Computed values

C2Ta2Ti in C2/c
functional: HSE06
computed band gap: 0.00 eV